We ran RPBE on a single Zn adatom on bare C54-TiSi2(001) (including any reaction with the surface) (remark: the same calculation in r2SCAN+rVV10 missed its lab check; may include a change of the surface itself; it reacts with the surface, and a lower structure may well be missing; the thin slab distorts; the surface is metastable, as it has a lower form) and found that its atomic binding energy to the surface, referenced to the atom in vacuum (positive if bound) is 0.74 eV.
We ran HSE06 (partly with r²SCAN force constants) + T-matrix and Boltzmann transport on palladium replacing gallium in β-gallium(III) oxide (octahedral Ga site, charge +1, no free-carrier scattering, 1e20 defects/cm³) (remark: the same calculation in r2SCAN missed its lab check on dopants that give free carriers; the longest shear waves are probably too slow) and found that its mean phonon-defect scattering rate τ⁻¹ at 1 THz from the mass perturbation VM alone is 0.023 ns⁻¹.
When Al(CH3)2 adsorbed on Al-terminated θ-CuAl2(001) precovered with 2.2 Me-amd per nm² (1.83 nm² cell, Me-amd: N,N'-dimethylacetamidinate) is calculated with rev-vdW-DF2 (remark: the layer has a lower arrangement that the search missed), the net atoms-in-molecules (AIM) charge of the adsorbate is 0.26 e, the ΔWF on adsorption is 0.28 eV and the highest harmonic vibrational frequency of the adsorbate is 2978 cm-1.
When HCOO adsorbed on the (10-15) surface of ruthenium precovered with 1.2 dmbd per nm² (1.69 nm² cell, dmbd: 2,3-dimethylbutadiene) is calculated with optB88-vdW//rev-vdW-DF2 (remark: the same calculation in rev-vdW-DF2 missed its lab check on clean surfaces), the formation energy relative to H₂O(g), CH₄(g) and H₂(g) is -0.13 eV.